{"compound": "w-AlN", "system": "carbon interstitial (Cᵢ), charge +2, C3v symmetry, atom: the defect's C, with 1 N and 1 Al as neighbours", "method": "r2SCAN meta-GGA", "bond angle N-C-Al [degrees]": 180}